ScTeI in Pmmn, #59 by r2SCAN+D4 => incompressibility 21 GPa
CuNbO3 in R3c, #161 by r2SCAN+U with the gap of HSE06, with independent particles => thin-film extinction coefficient (k) at λ = 193 nm 1.48, film n at 193 nm 2.44
Sc4Os3Pb in Im-3m, #229 by PBEsol => average volume per atom 17.4 Å^3/atom
L12 ZrIr3 by r2SCAN+rVV10 => incompressibility 299 GPa
YWB4 in Cmmm, #65, (2 2 1)-oriented surface by r2SCAN+rVV10 => work function 4.20 eV
GeSb2Se4 in R3m, #160 by r2SCAN+rVV10 => incompressibility 37 GPa
AcVO4 in P21/c, temperature: 600, mass of: Ac, mass: 138.9 by Boltzmann equation in r2SCAN, with Ac's mass set to 138.9 => wave-like tunneling fraction of the lattice thermal conductivity at 600 K from the Boltzmann transport equation in r2SCAN with the mass of one element altered 33.00 %, four-phonon scattering fraction for heat-carrying modes at 600 K from the Boltzmann transport equation with r2SCAN and an altered atomic mass for one element 16.0 %, κ-weighted median phonon MFP at 600 K with mass substitution on one element (Boltzmann transport, r2SCAN meta-GGA) 6.6 nm, κL along a at 600 K (BTE, r2SCAN, one element's mass modified) 1.41 W m-1 K-1, r2SCAN lattice thermal conductivity κ_lat in the b direction at 600 K from the Boltzmann transport equation with one element's mass altered 1.48 W m-1 K-1, lattice thermal conductivity along the c axis at 600 K (BTE, r2SCAN, one element's mass modified) 1.81 W m-1 K-1
KNaNi2O4 in P1, temperature: 300 by Boltzmann equation in PET-OMat, on a structure that the potential relaxed and DFT didn't => mean lattice thermal conductivity κL at 300 K (BTE, machine learning potential) 1.77 W m-1 K-1, maximum directional lattice thermal conductivity κ_lat at T = 300 K (BTE with MLIP force constants) 3.67 W m-1 K-1, phonon thermal conductivity κph in the direction where it is lowest, from the Boltzmann equation with an ML potential at 300 K 0.51 W m-1 K-1, lattice thermal conductivity anisotropy ratio κ_max/κ_min at 300 K (BTE, machine-learned potential) 7.24, mean phonon thermal conductivity κph at 300 K for isotopically pure material (Boltzmann transport, machine-learned force field) 1.78 W m-1 K-1, average phonon broadening relative to mode frequency at 300 K from the BTE with a machine-learning force field 3.90 %
ZnSb2 in P21/c, temperature: 600, bands: hse06, carriers: holes, doping: 19 by AMSET without the carriers' screening of phonons (r2SCAN's bands fitted to HSE06's, with spin-orbit coupling) => hole POP scattering rate at 600 K (undoped crystal) 18.0 per ps, AMSET-predicted Seebeck coefficient α at nh = 10¹⁹ cm⁻³ and T = 600 K 329 μV K⁻¹
Mg3GaN in Pm-3m, #221 by r2SCAN => r2SCAN square-wire resistivity ρ (w = 8 nm, T = 300 K, any SOC correction included) 29.2 μΩ·cm, Drude momentum relaxation time of electrons at 300 K in r2SCAN, with any spin-orbit coupling correction included 14.6 fs, Ziman resistivity ρe-ph at T = 77 K (r²SCAN plus SOC correction, if any) 1.64 μΩ·cm, unscreened free-carrier plasma energy (r2SCAN meta-GGA, any SOC correction included) 5.01 eV, (1/ρ)(dρ/dT) of the phonon-limited resistivity at 300 K in r2SCAN with any SOC correction 0.396 % per K, r2SCAN electrical resistivity anisotropy ratio (max/min, including any SOC correction) 1.00
Dy6MgSc2HfSe11S3 in P2/m, #10 by r2SCAN+rVV10 => average volume per atom 23.2 Å^3/atom
B3 AlSb, temperature: 300 by Boltzmann equation in r2SCAN+rVV10 => mean κ_lat at T = 300 K obtained by solving the phonon Boltzmann equation with r2SCAN force constants 56.25 W m-1 K-1, lowest directional κL at 300 K (r2SCAN, phonon BTE) 56.25 W m-1 K-1, max/min LTC anisotropy at 300 K (DFT-r2SCAN + BTE) 1.00, mean relative phonon linewidth at 300 K (dispersion-corrected r2SCAN) 0.2 %, wave-like tunneling fraction of the lattice thermal conductivity at 300 K from the Boltzmann transport equation with r2SCAN 0.57 % [expt.: thermal conductivity 0.56 W/(cm K) (zincblende, polycrystal, 300 K, large grain)]
SrCaScInTe4 in P2/m, #10 by r2SCAN => magnetic moment 0.00 μB/atom
VFe9Co2Si4 in Cmmm, #65 by r2SCAN => increase in the magnetic moments when the cell volume grows by 1% 2.36 %
Si29C31 in Cm, #8 by r2SCAN => average volume per atom 10.2 Å^3/atom
CsMgAlF6 in Imma, temperature: 300 by r2SCAN => κL,c(300 K) from DFT (r2SCAN) + phonon BTE 1.92 W m-1 K-1